Computed values

r2SCAN+rVV10 gives HNMe2 adsorbed on bare monoclinic WO3(001) (not dissociated, surface concentration 0.92E14 cm-2) a shortest bond from adsorbate N to surface W of 2.39 angstrom, a maximum change in C–N bond length upon adsorption of 0.028 angstrom and a maximum change in C–H bond length upon adsorption of -0.011 angstrom.

r2SCAN predicts that Ga on Zn's site next to interstitial O in InGaZnO4 (P2/m) (with its cations ordered, net spin 0 μB at charge +1 and 1 μB at charge 0, in a metastable form at charge +1) (remark: one charge is never the lowest (negative U); the pair isn't bound at some charges; one vibration describes it poorly; from an extrapolated curve; such barriers missed their lab check, and real ones can be far lower) has a classical activation energy for electron capture at charge +1, from the CC diagram of 0.64 eV.

r2SCAN+rVV10 gives the band of the antisymmetric deformation of CH3 bonded to C (mixed with the umbrella of CH3 bonded to C; the 3rd highest in wavenumber of 3 such; one mode per cell) at the reacting site after the step Cu(acac)2 → Cu(acac)* + acac* on Ru(0001) (clean) (lateral cell size 1.0 nm²) (remark: not checked against measurements; the product may have lower forms) an integrated IR absorption intensity per cell, polarised along the surface normal of 1.8 km/mol.

r2SCAN+rVV10 predicts that silicon (100) surface, initially bare with p(2×2) buckled dimers, after adsorption of 6.8 × 10¹⁴ HBr molecules/cm² (lateral cell area of 1.18 nm²) (remark: a rebuilt layer, which a real surface needn't reach) has an average Bader charge before modification on lifted surface Si bonded to 3 added Br of -0.35 e and a final mean Bader charge on lifted surface Si with 3 bonds to added Br of 1.76 e.

r2SCAN with half a core hole gives an O atom (neighbours Ga at 1.93 Å (which has 4 O), In at 2.18 Å (6 O), In at 2.26 Å (4 O), In at 2.27 Å (6 O); 2.56 Å from the defect) at an O vacancy (charge 0; the missing O was bonded to 2 In and 1 Ga; nearest metals In at 1.5 Å, In at 1.8 Å, Ga at 2.2 Å, In at 3.6 Å and Ga at 3.7 Å) in a-InGaZnO (In:Ga:Zn = 3:2:1) (1 eV broadening applied, energy calibrant: measured ZnO peak) (remark: such values missed their lab check; a learned potential made the glass; the structure isn't a minimum in HSE06) an O K-edge onset energy (σ = 0.25 Mb) of 530.97 eV, an O K-edge XAS intensity-weighted average energy (IWAE, 528–548 eV) of 538.44 eV, an oxygen K-edge absorption peak energy (1st of 2 peaks) of 533.8 eV and an absorption peak position E_peak at the O K edge (peak 2 of 2) of 537.9 eV.

PBEsol on r2SCAN geometries predicts that Re dissolved in cubic RuSi (Pm-3m) (Δμ_i ≤ 0 and vacancy E_f ≥ 0 as the only bounds on the rich limits, no limits from other compounds) (remark: the same calculation in r2SCAN missed its lab check; may not be converged with the cell's size; this route is in doubt) has an equilibrium E_a for Si-vacancy-assisted diffusion from the ground-state site, Ru-rich of 4.65 eV and a Q (V_Si mechanism, equilibrium, Si-rich, from the most stable site) of 7.41 eV.

PBEsol (partly with r2SCAN force constants) + T-matrix gives interstitial Au in diamond-cubic Ge (Fd-3m) (charge +1) (remark: not checked against measurements; the host's gap nearly or wholly closes in this functional; rough, as an atom is too loosely held to be harmonic; sensitive to a small gap between the defect's levels) a lowest resonant phonon-scattering frequency, sharp or broad, from the scattering phase shifts of 0.70 THz.

LC-ωPBE-D3(BJ)/SMD//B3LYP-D4 predicts that F⁻ attack on Si(SiH3)3–H (molecular model of silicon) in water with rupture of the Si–H bond (4 additional explicit H₂O, etchant at 1 mol L⁻¹, alternative pathway (direct, no adduct) rather than the lowest found) (remark: this method missed its lab check) has a Gibbs free energy barrier at 25 °C (largest rise from the reactants or any preceding minimum) of 137.9 kJ/mol.

PBEsol gives a single Ge adatom on Zr(0001) (remark: not checked against measurements) an energy change on adsorbing an isolated atom on the surface (negative if bound) of -4.998 eV.

DD-RSH-CAM predicts that Bi on the Se site (BiSe) in orthorhombic Sb2Se3 (Pnma) (at the 4c position, 3 × Sb at ⟨d⟩ = 2.87 Å) has a nearest-neighbour distance d_NN of Bi (neighbour: Se), charge +1 of 2.74 angstrom, a displacement of Bi from the lattice site in charge state +1 of 0.73 angstrom, a nearest-neighbour distance d_NN of Bi (neighbour: Sb), charge -1 of 2.92 angstrom and a displacement of Bi from the lattice site in charge state -1 of 0.23 angstrom.

r2SCAN gives a Ga atom (bonded to 4 O; 1.96 Å from the defect) at an O vacancy with one H 3.4 Å away (charge +1; as H on metal; the missing O was bonded to 2 Ga and 1 Zn; the metals nearest to the vacant site are Ga at 1.7 Å, Ga at 2.0 Å, Zn at 2.1 Å, Ga at 3.3 Å and Zn at 3.4 Å) in amorphous Ga-Zn mixed oxide with a molar Ga-to-Zn ratio of 2:1 (remark: such values missed their lab check; a learned potential made the glass) a ⁷¹Ga QCC (C_Q) of -16.2 MHz and an electric field gradient asymmetry parameter of 0.56.

r2SCAN gives AlP (F-43m) with Ge on 6.25% of the Al sites (1.5×10²¹ cm⁻³) (periodic array of neutral dopants, at the undoped r2SCAN lattice, no spin-orbit coupling) (remark: not checked against measurements; its carriers are neither clearly free nor bound) a VBM shift upon doping, with host-core alignment of -0.048 eV, a retained spectral weight at the valence band maximum (VBM) of 99 %, a Ge contribution to the valence band maximum of 1.0 %, a change in CBM energy due to doping, with the host atom cores as reference of -0.057 eV, a spectral weight retained by the conduction band edge of 99 % and a fraction of the conduction band edge state on germanium of 6.5 %.